1. amorphous HfO2 with 6.7 F per nm², surface Hf atom (bonded to 3 O and 3 F, and to S of the adsorbate; 2.7 Å below the adsorbate-free surface's top heavy atom) beside intact adsorbed EtSH, coverage 0.84 per nm²: r2SCAN ΔSCF on r2SCAN+rVV10 geometries (remark: its lab check passed, but had no case like this; one small patch, and a learned potential made the glass; the surface is metastable, as it has a lower form; its calibration, in a metal, may not carry over; less sure for a transition metal in a compound) core-level Hf 4f7/2 binding energy (from the vacuum level of the adsorbate-free surface, calibrated to one measured line) 22.50 eV